DFT results

Formula & Case & Theory & Remark & Isotropic ²⁹Si hyperfine coupling a [MHz] & Axial ²⁹Si hyperfine coupling b (A∥ = a + 2b) [MHz] \\
\hline
zinc-blende carborundum & Au substitutional on Si (Au(Si)), 3C polytype, charge -2, spin 1/2, about Cs symmetry, nucleus: Si with 4 C at 1.81 to 1.90 Å, 4.99 Å from the atom with the most spin & PBEsol on HSE06 geometries & the isotropic part lacks core polarization & -5.99 & -0.58 \\
elemental silicon & Se-Ga pair (Se(Si)–Ga(Si)), charge 0, spin 1/2, about C3v symmetry, nucleus: Si with 3 Si at 2.34 Å and 1 Se at 2.49 Å, with the most spin, mean of 3 alike & r2SCAN on HSE06 geometries & probably depends on the cell's size; the isotropic part lacks core polarization & -33.5 & -12.0 \\
α-quartz silicon(IV) oxide & Cu-C pair (Cu(i)–C(O)), charge +2, spin 1/2, about C1 symmetry, nucleus: Si with 3 O at 1.59 to 1.60 Å and 1 C at 1.85 Å, 1.85 Å from the atom with the most spin & PBEsol on HSE06 geometries & may be spin-contaminated; the isotropic part lacks core polarization & 18.9 & -2.22 \\
zinc-blende SiGe & vacancy-Sn pair (v(Si)–Sn(Ge)), an ordered alloy, charge +1, spin 1/2, about Cs symmetry, nucleus: Si with 3 Ge at 2.39 to 2.44 Å and 1 Sn at 2.68 Å, 5.86 Å from the atom with the most spin & DD-PBE0 on HSE06 geometries & sensitive to the k-mesh; the isotropic part lacks core polarization & -44.5 & -8.08 \\